Calculated properties

| Crystal | Symmetry | Case | Functional | Result |
|---|---|---|---|---|
| Ti2CaSrO6 | - | thin film exposing the (100) face, ≈8 Å thick, O → Se substitution at the outermost O sites | r²SCAN+D3(BJ)-ATM | ionization energy 7.05 eV |
| Pt2Si | #157 | neutral vacancy on the platinum sublattice (11-fold site), supercell of 27 atoms | PBEsol | mean outward shift of the defect site's first shell of neighbours 0.018 Å; largest shift of a host atom 0.271 Å |
| In5Al3N4P4 | #8 | - | SevenNet-l3i5 (machine-learned potential) | volume 18.6 Å³/atom |
| ordered Mg0.6Zn0.4O (100) | #12 | 4.3 Å slab | PBE | ionization energy 3.84 eV |